We ran r²SCAN on TiNbO3N [Imm2] and found that its calculated density is 4.58 g/cm^3 and its cohesive energy (E_coh) is 6.66 eV/atom. When Mo2BiLu3O12 [#14] is calculated with r2SCAN+U, the calculated density is 8.36 g/cm^3 and the energy above the convex hull of competing phases is 18 meV/atom. We ran r²SCAN on Th3P4-type Th3As4 (temperature: 300, grain: 20) and found that its lattice contribution to the thermal conductivity at 300 K, maximized over direction (Boltzmann equation, r2SCAN functional) is 3.26 W m⁻¹ K⁻¹, its direction-averaged phonon thermal conductivity of the isotopically pure crystal at 300 K from the Boltzmann transport equation with r2SCAN is 3.26 W m⁻¹ K⁻¹, its four-phonon scattering fraction for heat-carrying modes at 300 K from the Boltzmann transport equation with r2SCAN is 3.9 %, its cutoff MFP giving half of the total lattice thermal conductivity at 300 K by the BTE with the r2SCAN meta-GGA is 28.9 nm, its a-axis lattice thermal conductivity at 300 K (r2SCAN, phonon BTE) is 3.26 W m⁻¹ K⁻¹ and its BTE-calculated b-direction phonon thermal conductivity κ_ph at 300 K in r2SCAN is 3.26 W m⁻¹ K⁻¹. Experiment gives it a thermal conductivity of 5.44 W/(m K). We ran r2SCAN+rVV10 on TaOI3 [C2/m] and found that its magnetic moment per atom is 0.00 Bohr magnetons per atom.